{"formula": "3C-carborundum", "sg": "F-43m", "case": "substitutional Er on the C site, charge +3, Er relaxed off the site, like an interstitial beside a vacancy", "xc": "r²SCAN + T-matrix", "remark": "not checked against measurements; the defect's scattering is probably a little low; a weak resonance can come from the cell's size", "resonant frequency of phonon–defect scattering [THz]": 2.3}
{"formula": "elemental silicon-I", "case": "substitutional Nb, charge +1, Nb relaxed off the site", "xc": "PBEsol (partly with r²SCAN force constants) + T-matrix", "remark": "not checked against measurements; from a small supercell, whose images affect the defect strongly", "resonant frequency of phonon–defect scattering [THz]": 2.7}
{"formula": "c-boron monophosphide", "case": "substitutional Mo on the B site, charge -1", "xc": "HSE06 (partly with r²SCAN force constants) + T-matrix", "remark": "not checked against measurements; from a small supercell, whose images affect the defect strongly", "resonant frequency of phonon–defect scattering [THz]": 3.9}
{"formula": "wurtzite AlN", "sg": "P63mc", "case": "Ti on Al's site, neutral, 1 unpaired electron", "xc": "PBEsol (partly with r²SCAN force constants) + T-matrix", "remark": "not checked against measurements; leaves out scattering by the defect's spin or reorientation; the force constants are rough; sensitive to a small gap between the defect's levels", "resonant frequency of phonon–defect scattering [THz]": 3.4}
{"formula": "zinc-blende GeSi", "case": "substitutional Pt on the Si site, ordered model, neutral", "xc": "r²SCAN + T-matrix", "remark": "not checked against measurements; rough, as its electronic state depends on the k-points; the real, disordered material conducts heat much less well; rough, as an atom is too loosely held to be harmonic", "resonant frequency of phonon–defect scattering [THz]": 0.42}
{"formula": "diamond (carbon)", "case": "substitutional W, charge +1, 1 unpaired electron", "xc": "r²SCAN + T-matrix", "remark": "not checked against measurements; leaves out scattering by the defect's spin or reorientation; rough, as its electronic state depends on the k-points; the force constants are rough", "resonant frequency of phonon–defect scattering [THz]": 3.7}
{"formula": "c-boron nitride", "case": "P interstitial, charge +1", "xc": "r²SCAN + T-matrix", "remark": "not checked against measurements; the defect's scattering is probably a little low; a weak resonance can come from the cell's size", "resonant frequency of phonon–defect scattering [THz]": 5.8}
{"formula": "tetragonal rutile stannic oxide", "case": "substitutional Zr on the Sn site, neutral", "xc": "PBEsol (partly with r²SCAN force constants) + T-matrix", "remark": "not checked against measurements", "resonant frequency of phonon–defect scattering [THz]": 2.5}
{"formula": "zinc-blende indium(III) phosphide", "sg": "F-43m", "case": "substitutional C on the In site, neutral, 1 unpaired electron, C relaxed off the site", "xc": "PBEsol (partly with r²SCAN force constants) + T-matrix", "remark": "not checked against measurements; leaves out scattering by the defect's spin or reorientation", "resonant frequency of phonon–defect scattering [THz]": 2.9}
{"formula": "monoclinic gallia", "case": "V_O, threefold (two tetrahedral Ga neighbors) O site, charge +2", "xc": "HSE06 (partly with r²SCAN force constants) + T-matrix", "remark": "not checked against measurements; the defect's scattering is probably a little low; a weak resonance can come from the cell's size; a lower structure may have been missed; this charge state may not be the stable one", "resonant frequency of phonon–defect scattering [THz]": 1.9}
{"formula": "zinc-blende GaAs", "sg": "F-43m", "case": "C on As's site, charge -1", "xc": "r²SCAN + T-matrix", "remark": "not checked against measurements; the defect's scattering is probably a little low; a weak resonance can come from the cell's size", "resonant frequency of phonon–defect scattering [THz]": 3.7}
{"formula": "zinc-blende aluminium arsenide", "sg": "F-43m", "case": "substitutional S on the As site, charge +1", "xc": "PBEsol (partly with r²SCAN force constants) + T-matrix", "remark": "not checked against measurements; the defect's scattering is probably a little low; a weak resonance can come from the cell's size", "resonant frequency of phonon–defect scattering [THz]": 4.1}
{"formula": "wurtzite gallium(III) nitride", "case": "substitutional Mo on the Ga site, charge +1, 2 unpaired electrons", "xc": "r²SCAN + T-matrix", "remark": "not checked against measurements; the defect's scattering is probably a little low; a weak resonance can come from the cell's size; leaves out scattering by the defect's spin or reorientation", "resonant frequency of phonon–defect scattering [THz]": 3.2}
{"formula": "zinc-blende InAs", "sg": "F-43m", "case": "Al on In's site, neutral", "xc": "PBEsol (partly with r²SCAN force constants) + T-matrix", "remark": "not checked against measurements; the host's gap nearly or wholly closes in this functional", "resonant frequency of phonon–defect scattering [THz]": 2.3}